Compound & Symmetry & System & Functional & Remark & Surface energy γ [J m⁻²] & expt. \\
\hline
AlAs$_{3}$GaIn & P3m1, no. 156 & (11$\bar{2}$0) surface plane, thickness t = 6.2 Å & MACE-MPA-0+D3(BJ) (machine-learned potential) & - & 0.76 & - \\
IrSi$_{2}$Ta & Pmn2$_{1}$, no. 31 & (100) surface plane, thickness t = 6.2 Å & DFT (PBE) & - & 1.31 & - \\
AlGa$_{5}$N$_{6}$ & P31m, no. 157 & (10$\bar{1}$0) surface plane, thickness t = 4.8 Å & DFT (PBE) & - & 1.74 & - \\
ilmenite-type zinc metastannate & - & (0001) surface plane, thickness t = 18.7 Å & rigid-ion Morse (force field) & - & 0.87 & - \\
lithium metagermanate & Cmc2$_{1}$, no. 36 & (100) surface plane, thickness t = 4.8 Å & PBE+D3 & doubtful: it includes the strain energy of another functional's geometry & 0.85 & - \\
Pb$_{4}$S$_{5}$Sn & R$\bar{3}$m, no. 166 & (11$\bar{2}$0) surface plane, thickness t = 4.2 Å & PET-OMat-S (machine-learned potential) & - & 0.16 & - \\
4H-silver & - & (10$\bar{1}$0) surface plane, thickness t = 10.2 Å & DFT (PBEsol) & doubtful: it includes the strain energy of another functional's geometry & 1.07 & Ag (Fm-3m): mean surface energy 1.12 J/m² (polycrystal) \\
K4IrO4 & I4/m & (100) surface, 7.8 Å film & MACE-MPA-0+D3(BJ) (machine-learned potential) & - & 0.66 & - \\
CdSe$_{5}$Zn$_{4}$ & I$\bar{4}$m2, no. 119 & (100) surface plane, thickness t = 6.2 Å & SevenNet-l3i5 (machine-learned potential) & - & 0.36 & - \\
titanium aluminide & P$\bar{6}$m2, no. 187 & (11$\bar{2}$0) surface plane, thickness t = 7.1 Å & DFT (PBEsol) & - & 1.71 & - \\
high-temperature clinoenstatite (MgSiO3) & C2/c & (001) surface, 9.9 Å film & DFT (PBE) & - & 1.06 & - \\
gallium oxide & R$\bar{3}$, no. 148 & (11$\bar{2}$0) surface plane, thickness t = 7.6 Å & PBE+D3 & doubtful: it includes the strain energy of another functional's geometry & 1.25 & - \\
Mg2Ge3O8 & C2/m & (100) surface, 14.6 Å film & DFT (r2SCAN) & - & 0.94 & - \\
CGeSi$_{2}$ & R3m, no. 160 & (11$\bar{2}$0) surface plane, thickness t = 5.2 Å & WC & doubtful: it includes the strain energy of another functional's geometry & 0.90 & - \\
CHf$_{4}$N$_{2}$ & I4/mmm, no. 139 & (100) surface plane, thickness t = 4.5 Å & DFT (r2SCAN) & doubtful: it includes the strain energy of another functional's geometry & 1.72 & - \\
CNTi$_{2}$ & Pmmn, no. 59 & (010) surface plane, thickness t = 6.4 Å & DFT (r2SCAN) & doubtful: it includes the strain energy of another functional's geometry & 1.57 & - \\
FeB-type hafnium monosilicide & - & (010) surface plane, thickness t = 7.6 Å & PET-MAD-S 1.6 (machine-learned potential) & - & 2.05 & - \\
ε-bismuth oxide & - & (001) surface plane, thickness t = 8.4 Å & PET-MAD-S 1.6 (machine-learned potential) & - & 1.00 & - \\
HfN$_{3}$NbZr & P3m1, no. 156 & (11$\bar{2}$0) surface plane, thickness t = 6.3 Å & DFT (r2SCAN) & - & 2.64 & - \\
B$_{2}$Ru$_{2}$Th & Fddd, no. 70 & (001) surface plane, thickness t = 7.5 Å & DFT (PBEsol) & - & 2.49 & - \\
RuIr & C2/m & (100) surface, 17.5 Å film & DFT (LDA) & doubtful: it includes the strain energy of another functional's geometry & 2.94 & - \\
hcp lead & - & (0001) surface plane, thickness t = 17.5 Å & DFT (PBE) & doubtful: it includes the strain energy of another functional's geometry & 0.29 & Pb (fcc, Fm-3m): mean surface energy 0.56 J/m² \\
AsNb$_{2}$P & Imm2, no. 44 & (010) surface plane, thickness t = 6.8 Å & DFT (PBE) & doubtful: it includes the strain energy of another functional's geometry & 2.43 & - \\
AlGaNP & Cm, no. 8 & (010) surface plane, thickness t = 3.5 Å & PET-OMAD-S (machine-learned potential) & - & 0.66 & - \\
CrHfN$_{3}$Ti & Imm2, no. 44 & (010) surface plane, thickness t = 6.5 Å & DFT (r2SCAN) & - & 1.38 & - \\
GeMoSi & Cmmm, no. 65 & (010) surface plane, thickness t = 8.1 Å & DFT (PBEsol) & doubtful: it includes the strain energy of another functional's geometry & 1.95 & - \\
NOTi$_{2}$ & R$\bar{3}$m, no. 166 & (11$\bar{2}$0) surface plane, thickness t = 7.5 Å & DFT (PBE) & doubtful: it includes the strain energy of another functional's geometry & 2.31 & - \\
CHf$_{2}$N$_{2}$Zr & Imm2, no. 44 & (010) surface plane, thickness t = 9.1 Å & DFT (PBEsol) & - & 1.72 & - \\
GeSb$_{2}$SnTe$_{5}$ & Cm, no. 8 & (010) surface plane, thickness t = 9.3 Å & PET-OMAD-S (machine-learned potential) & - & 0.21 & - \\
cassiterite (tin dioxide) & - & (100) surface plane, thickness t = 7.2 Å & PBE+D3(BJ) & doubtful: it includes the strain energy of another functional's geometry & 1.46 & - \\
AsGa$_{5}$Sb$_{4}$ & Cm, no. 8 & (010) surface plane, thickness t = 6.4 Å & DFT (PBEsol) & - & 0.59 & - \\
zinc-blende aluminum arsenide & - & (110) surface plane, thickness t = 16.1 Å & revPBE+D3(BJ) & - & 1.13 & - \\